{"compound": "V_O + 2F defect close to the orthorhombic HfO₂(100)/amorphous SiO₂ interface", "system": "0.7 Å into the orthorhombic HfO2 from interface 1", "method": "HSE06", "remark": "one site in one model; a lower state of another sort isn't counted; includes a wider rearrangement of the stack; not checked against measurements", "passivation reaction energy (negative if exothermic) exchanging atoms with F2 molecules (Fermi level at mid-gap of orthorhombic HfO2) [eV]": -7.01, "passivation reaction energy (negative if exothermic) from 2 HF, releasing H2 (Fermi level at mid-gap of orthorhombic HfO2) [eV]": -1.20}